Simulation summary

As₄Te₃ (space group No. 166) by PBEsol -> density of states within about 0.2 eV of the Fermi level 0.090 states/eV per atom
ZnMoO3 (space group R-3) by HSE06 -> calculated band gap 0.00 eV